{"compound": "EuBr2F", "space_group": "P63/mmc", "method": "r2SCAN+rVV10", "monolayer thickness between outermost atomic centers [angstrom]": 3.98, "basal spacing of the crystal [angstrom]": 6.89, "minimum interatomic separation between neighbouring layers [angstrom]": 3.73}
{"compound": "BiSb₃Te₆", "space_group": "#8", "method": "r2SCAN+rVV10", "monolayer thickness between outermost atomic centers [angstrom]": 7.45, "monolayer strain on release from the crystal [%]": -0.5, "basal spacing of the crystal [angstrom]": 10.37, "minimum interatomic separation between neighbouring layers [angstrom]": 3.85}